First-principles data

FeCo<sub>4</sub>Al<sub>3</sub> intermetallic (P4/mmm), (110) slab, film thickness 10.0 Å
functional: PBEsol
average nearest-neighbor distance: 2.399 angstrom
height difference between the highest and lowest nuclei in the film: 8.238 angstrom
closest atom–atom distance: 2.316 angstrom